First-principles data

Task: estimate the DFT-PBEsol result for the band of the C-H stretch of CH bonded to two C and Ru (5 modes per cell) at the reacting site before the step O-Ru(C5H5)* + H2O → O-Ru(OH)* + CpH (earlier: RuCp2 binds at O-H and loses Cp as CpH) on α-cristobalite SiO2(101) with 4.9 single silanols per nm² (1.6 nm² cell) (remark: such values missed their lab check in r2SCAN+rVV10).
Answer: intensity-weighted centroid of the harmonic frequencies 3128 cm^-1